Computed values

PBE run on EuS in Fm-3m, (001) surface, 11.4 Å film finished: net spin moment = 3.5 μ_B/atom
LDA run on MgCuClBr3 in Cm finished: net spin moment = 0.0 μ_B/atom
WC run on L10 NiFe in P4/mmm, (110) surface, 8.7 Å film finished: net spin moment = 1.7 μ_B/atom
PBEsol run on Mn3Sn, (0001)-oriented slab, about 8 Å thick finished: net spin moment = 1.6 μ_B/atom